Simulation summary

| Compound | Space group | Case | Method | Remark | Result |
|---|---|---|---|---|---|
| Pd5Cu4 | I4/mmm | +2% biaxial strain in the (100) plane, other dimensions held | DFT-HSE06 | - | mean density of states in a window of roughly ±0.2 eV centred on E_F 0.330 states/eV per atom; energy difference ΔE with respect to the unstrained lattice 10.86 meV atom⁻¹; mean in-plane stress σ_∥ (positive = tensile) 6.003 GPa |
| Al4 Au3 Ge1 La2 | P-4m2 | - | HSE12+SOC | - | mean density of states in a window of roughly ±0.2 eV centred on E_F 0.290 states/eV per atom |
| Ba1 Mg2 Pd1 | Cmcm | - | DFT-PBEsol | doubtful: the k-mesh, or the interpolation on it, may be too coarse | mean density of states in a window of roughly ±0.2 eV centred on E_F 0.606 states/eV per atom |
| rutile RuO2 | - | +3% shear strain between [110] and [001] | TPSS | - | mean density of states in a window of roughly ±0.2 eV centred on E_F 0.535 states/eV per atom |
| Mg2Sc2Au | I4/mmm | - | sX-LDA | - | mean density of states in a window of roughly ±0.2 eV centred on E_F 0.633 states/eV per atom |
| Ta2GaCl6 | C2/m | - | DFT (LDA) | - | mean density of states in a window of roughly ±0.2 eV centred on E_F 0.186 states/eV per atom |
| Al1 Ta5 | C2/m | - | AM05 | - | mean density of states in a window of roughly ±0.2 eV centred on E_F 0.827 states/eV per atom |
| NbS2 | R-3m | - | rev-vdW-DF2 | - | mean density of states in a window of roughly ±0.2 eV centred on E_F 0.616 states/eV per atom; average electron speed at the Fermi level 4.233 10⁵ m/s |
| As1 Ge1 Lu4 Se2 | P2/m | - | DFT-HSE06 | - | mean density of states in a window of roughly ±0.2 eV centred on E_F 0.164 states/eV per atom |
| Ge2 Nb2 Ta1 V1 | Immm | - | DFT-HSE06 | - | mean density of states in a window of roughly ±0.2 eV centred on E_F 0.446 states/eV per atom |
| As1 Fe1 Ni5 | P4/mmm | - | v2-sregTM | - | mean density of states in a window of roughly ±0.2 eV centred on E_F 0.436 states/eV per atom; spin polarisation in the vicinity of the Fermi level -14.96 %; largest local spin magnetic moment μ_spin 3.116 μB |
| Co3 Cu2 Ni1 Pd2 | P-4m2 | - | DFT-PBEsol | - | mean density of states in a window of roughly ±0.2 eV centred on E_F 1.171 states/eV per atom; spin polarisation in the vicinity of the Fermi level -74.18 %; largest local spin magnetic moment μ_spin 1.772 μB |
| NbSn2S6 | C2/m | +3% uniaxial strain along [001] | DFT (LDA) | - | mean density of states in a window of roughly ±0.2 eV centred on E_F 0.216 states/eV per atom |
| C5 Hf2 Nb2 W1 | R3m | +0.8% biaxial strain in the (0001) plane | vdW-DF-cx | - | mean density of states in a window of roughly ±0.2 eV centred on E_F 0.272 states/eV per atom |
| Al1 Sc6 Sn1 | P4/mmm | - | DFT-PBEsol | - | mean density of states in a window of roughly ±0.2 eV centred on E_F 1.641 states/eV per atom |
| Nb1 Se1 | P-6m2 | on the lattice of NbS | DFT-r2SCAN | - | mean density of states in a window of roughly ±0.2 eV centred on E_F 0.523 states/eV per atom; average electron speed at the Fermi level 5.993 10⁵ m/s |
| Al2 Ni3 Pd1 Zr2 | P3m1 | - | DFT-r2SCAN | doubtful: the average over energy may be far from the value at the Fermi level itself, and can even change the other way | mean density of states in a window of roughly ±0.2 eV centred on E_F 0.633 states/eV per atom |
| C1 Si3 | P-4m2 | - | DFT (LDA) | - | mean density of states in a window of roughly ±0.2 eV centred on E_F 0.060 states/eV per atom |
| NbFe6Ir | P4/mmm | - | DFT-PBEsol | - | mean density of states in a window of roughly ±0.2 eV centred on E_F 0.827 states/eV per atom; spin polarisation in the vicinity of the Fermi level -8.18 %; largest local spin magnetic moment μ_spin 2.590 μB; atomic orbital magnetic moment (most magnetic element) 0.070 μB |
| Au1 Hf2 Ni2 | P4/mbm | - | DFT-PBEsol | - | mean density of states in a window of roughly ±0.2 eV centred on E_F 0.546 states/eV per atom |
| Sc2LiGa2 | P4/mbm | - | DFT-r2SCAN | - | mean density of states in a window of roughly ±0.2 eV centred on E_F 0.712 states/eV per atom |
| Al1 Cu1 Ga1 Pt1 | F-43m | - | mBEEF | - | mean density of states in a window of roughly ±0.2 eV centred on E_F 0.209 states/eV per atom; average electron speed at the Fermi level 11.89 10⁵ m/s |
| AlB4NAs4 | R3m | at 5 GPa | DFT-HSE06 | doubtful | mean density of states in a window of roughly ±0.2 eV centred on E_F 0.097 states/eV per atom |
| Ga2 Ti1 | Cmmm | +1.2% uniaxial strain along [010] | AM05 | - | mean density of states in a window of roughly ±0.2 eV centred on E_F 0.417 states/eV per atom |